r2SCAN+rVV10 run on hexagonal CsYSeS (space group #186) finished: volume = 30.2 Å³ per atom
r2SCAN run on Li2Sc2USe6 (space group C2/m) finished: hole mass (along b) = 11 m_e, hole mass (at 8° from the normal to the bc plane) = 19 m_e, hole mass (at 8° from c) = 41 m_e
r2SCAN run on monoclinic Ti4Se5S (space group #12) finished: nearest neighbours (Ti–S) = 2.37 Å, nearest neighbours (Ti–Se) = 2.53 Å
r2SCAN run on orthorhombic palladium zinc arsenide (Pd5Zn2As) (space group #55) finished: states at the Fermi level = 0.34 per eV per atom
r2SCAN run on orthorhombic LaPdGaAl2 intermetallic (space group #44) finished: energy of formation = -0.74 eV per atom
r2SCAN+rVV10 run on trigonal BiSb2Te3 (space group #164) finished: shear modulus = 20.9 GPa, Young's modulus = 51.7 GPa, Poisson ratio = 0.24, density = 6.95 g/cm³, hydrostatic bulk modulus = 30.3 GPa, universal anisotropy index = 2.1
r2SCAN run on monoclinic zinc pyroarsenate (space group #12) finished: mean Bader basin volume (Zn) = 9.5 Å³, mean Bader basin volume (As) = 7.1 Å³, mean Bader basin volume (O) = 13.9 Å³
r2SCAN run on tetragonal Hf4PtGa intermetallic (space group #124) finished: net spin moment (with spin-orbit coupling) = 0.00 μB per formula unit
r2SCAN shifted to the HSE06 gap run on Pb2Ge(SeO3)4 (space group P21/c) finished: onset of direct absorption at 1 per μm = 4.89 eV, theoretical onset above band gap = 0.20 eV, onset of direct absorption at 10 per μm = 5.18 eV, direct absorption at 589 nm = 0.00 per μm, efficiency of an ideal solar cell 0.5 μm thick by direct absorption = 0.0 %
r2SCAN+rVV10 shifted to the HSE06 gap run on triclinic KOsH2Br8 (space group #2) finished: refractive index at long wavelengths = 2.22, electronic permittivity = 4.94, refractive index at 589 nm = 2.29, birefringence at long wavelengths = 0.146, birefringence at 589 nm = 0.204, onset of direct absorption at 1 per μm = 1.65 eV
r2SCAN run on Pd2Pt5Sn (space group Pbam) finished: plasma frequency = 3.80 eV, rms Fermi velocity = 3.40 ×10⁵ m/s, resistivity times mean free path = 13.5 ×10⁻¹⁶ Ω m², lowest plasma frequency = 3.24 eV, highest plasma frequency = 4.45 eV, resistivity times mean free path along best axis = 10.9 ×10⁻¹⁶ Ω m²
r2SCAN run on trigonal Gd6NiSi2S14 (space group #143) finished: volume = 21.0 Å³ per atom
HSE06 run on Fe3Co2 (space group I4/mmm) finished: theoretical band gap = 0.00 eV
r2SCAN+rVV10 run on orthorhombic Sr3SnAt2 (space group #71) finished: hole mass (along a) = 0.13 m_e, hole mass (along b) = 1.4 m_e, hole mass (along c) = 2.4 m_e
r2SCAN run on tetragonal lanthanum iridium antimonide (LaIr2Sb2) (space group #129) finished: log moment slope with log volume = 4.24, hydrostatic bulk modulus = 137 GPa
r2SCAN+rVV10 run on tetragonal Rb2OsCl5F (space group #107) finished: field gradient Vzz (Rb) = -1.49 ×10²¹ V/m², field gradient's asymmetry (Rb) = 0.79, quadrupole coupling size (Rb) = 4.83 MHz, highest NQR line (Rb) = 2.65 MHz, field gradient Vzz (F) = 12.4 ×10²¹ V/m², field gradient's asymmetry (F) = 0.00
r2SCAN+rVV10 run on trigonal RbAg2SbS4 (space group #154) finished: distance to the next valence band = 0.10 eV
r2SCAN+rVV10 run on Sr8Bi2Sb3 (space group Cmmm), 121Sb Mössbauer spectrum finished: mean isomer shift against InSb = 1.29 mm/s
r2SCAN run on tetragonal CrRh4CuAl2 intermetallic (space group #123) finished: field gradient Vzz (Cr) = -0.06 ×10²¹ V/m², field gradient's asymmetry (Cr) = 0.76, quadrupole coupling size (Cr) = 0.228 MHz, highest NQR line (Cr) = 0.124 MHz, field gradient Vzz (Rh) = -3.44 ×10²¹ V/m², field gradient's asymmetry (Rh) = 0.99
r2SCAN run on orthorhombic La5Ni6Al11 intermetallic (space group #65) finished: resistivity times mean free path along worst axis = 69.6 ×10⁻¹⁶ Ω m²
r2SCAN run on tetragonal scandium molybdenum boride (ScMo2B2) (space group #127) finished: reflectance (450 nm) = 52 %, reflectance (550 nm) = 55 %, reflectance (633 nm) = 55 %, reflectance (650 nm) = 55 %
r2SCAN run on orthorhombic ZrBe intermetallic (space group #63) finished: reflectance (450 nm) = 43 %, reflectance (550 nm) = 47 %, reflectance (633 nm) = 51 %, reflectance (650 nm) = 52 %
r2SCAN run on Y4Ge2SeS (space group P2/m) finished: absorption of a small sphere in water (400 to 700 nm) = 16 μm²/μm³, absorption of a small sphere in water (700 to 1350 nm) = 6.6 μm²/μm³
r2SCAN+rVV10 run on HgCdBr4 (space group P-4m2) finished: energy of formation = -0.73 eV per atom